Calculated properties

crystal; space group; system; method; result; experiment
MgPt₂Al₂; P3̄m1; -; HSE06; theoretical band gap 0.00 eV; -
Ta₂WC₃; R3̄m; (101̄1) facet; r²SCAN; E_surf 2.79 J m⁻²; -
Co2Fe3(BO3)5; C2/c; -; r2SCAN+U; net magnetization 0.00 μB/atom; -
GaSbO₄; P2₁/c; -; r²SCAN; "modulus of elasticity in shear 108 GPa; E-modulus 276 GPa"; -
ZnTiTeO₆; P312; -; r²SCAN; "modulus of elasticity in shear 55 GPa; E-modulus 147 GPa"; -
stannite-type Cu₂ZnGeSe₄; -; (1 0 1) facet; the study of adsorption in HSE06+D4 (starting from r2SCAN's structures); ΔE_S* (HSE06+D4) -0.70 eV; -
CrNbMo₂O₁₀; P2₁/m; -; r2SCAN+U; "largest atom-resolved magnetic moment 2.36 Bohr magnetons; magnetization 0.00 T; energy by which FM order is favored over the best competing order -2 meV per magnetic atom"; -
RbNbO₃; P2/c; -; r²SCAN; "modulus of elasticity in shear 12 GPa; E-modulus 32 GPa"; -
Cu16Zn7InSn8PTe7Se24; Cm; -; HSEsol; theoretical band gap 0.52 eV; -
Ba₂LuH₃O₂; Cccm; -; r²SCAN; atomic volume 16.6 A^3/atom; -
CsThCo₄Ge₂P₂; P4/mmm; -; r²SCAN; formation energy from the elements -0.53 eV atom⁻¹; -
rock-salt PbS; -; start: r²SCAN; GW (G0W0@r2SCAN); theoretical band gap 0.92 eV; band gap 0.4 eV (bulk)